K5As4 (space group No. 14) | PBEsol | elastic shear modulus: 5 GPa | E: 14 GPa
RbGd2H2S2 (space group No. 166), (01-18) facet | r2SCAN | surface energy σ: 0.55 J/m2
Zn2BPN4 (space group No. 7) | r2SCAN | volume per atom: 9.0 Å³/atom
Ba2TaAs3 (space group No. 62) | r2SCAN+rVV10 | volume per atom: 31.1 Å³/atom
Sm5Ag2Sb (space group No. 140), neutral Sb vacancy | r2SCAN+rVV10 (remark: 4f moments left out) | M_tot(with vacancy) − M_tot(pristine): 0.00 μ_B
Nb2PSe2 (space group No. 194) | PBEsol | incompressibility: 64 GPa
Y5NbWO12 (space group C2) | G0W0@r2SCAN (with r2SCAN's spin-orbit coupling added) | calculated E_g^dir (G0W0+SOC): 3.00 eV | calculated direct QP gap minus fundamental QP gap (G_0W_0, SOC included): 0.13 eV
alamosite (PbSiO3), (10-2) facet | r2SCAN | surface energy σ: 0.63 J/m2
Zn4PoSe3 (space group No. 121) | r2SCAN | volume per atom: 24.7 Å³/atom
TlSn30TcSe32 (space group No. 1) | r2SCAN+rVV10 | maximum local magnetic moment: 2.64 μ_B | saturation magnetization: 0.00 T | energy of the lowest non-ferromagnetic order relative to the ferromagnetic state: -5 meV per magnetic atom
antiperovskite Ni3GaN, (111) facet, treated as non-magnetic | r2SCAN | surface energy σ: 1.51 J/m2
B5C2N5 (space group No. 51) | r2SCAN | volume per atom: 9.3 Å³/atom
Ni3Ga5GeSe12 (space group No. 8) | r2SCAN+rVV10 | ΔH_f: -0.52 eV per atom
CsTi3InBi4 (space group No. 191) | r2SCAN+rVV10 | incompressibility: 30 GPa
Cu2HgSnTe4 (space group Pmn21) | r2SCAN+rVV10 | elastic shear modulus: 20 GPa | E: 54 GPa
Zn2AuAlTe4 (space group No. 121), (110) facet | r2SCAN | surface energy σ: 0.29 J/m2
SrBiO2Cl (space group No. 107) | r2SCAN+rVV10 | elastic shear modulus: 27 GPa | E: 68 GPa
Lu2MnSi4 (space group No. 38), neutral Mn vacancy | r2SCAN | M_tot(with vacancy) − M_tot(pristine): 2.34 μ_B
CuZn2AlS4 (space group No. 82), (100) facet, slab: large | the study of adsorption in HSE06+D4 (starting from r2SCAN's structures) | HSE06-D4 adsorption energy of CO: -1.08 eV
Na2BeSiSe4 (space group No. 7), (101) facet | r2SCAN | surface energy σ: 0.32 J/m2
InGaO3 (space group No. 62) | G0W0 with spin-orbit coupling | calculated bandgap energy: 3.95 eV [expt.: InGaO3 (β-Ga2O3 type, C2/m): band gap 3.3 eV (approximate)]
BeGa2GeN4 (space group No. 31), (230) facet | r2SCAN | surface energy σ: 1.92 J/m2
Lu3AlC3 (space group No. 62) | r2SCAN | incompressibility: 133 GPa
NiPdAs4 (space group No. 14) | r2SCAN+rVV10 | net magnetic moment μ: 0.00 μ_B/atom